A two-dimensional crystal of HfSnPtSe$_{6}$ [Cm, monoclinic] (2L) was studied in r2SCAN+D3(BJ), where its cleavage energy E$_{cl}$ equals 0.4 J m-2.